* SrMgCoF6 (P-31c), (10-11) surface, terminated by F (out of SrF2) over Co and F, from the bulk band edges: hybrid DFT (HSE06) electron affinity 1.94 eV
* K2CoCl4 (P2_1/c), (100) surface, terminated by K over Cl, from the bulk band edges: r²SCAN+U+rVV10 electron affinity 2.37 eV
* CdZnSe2 (Cm), (11-3) surface, terminated by CdZnSe2 over CdZnSe2, from the bulk band edges: hybrid DFT (HSE06) electron affinity 4.39 eV
* CsB9H14 (P-1), (010) surface, ending in H over BH2, from the bulk band edges: DFT (r2SCAN) electron affinity 1.83 eV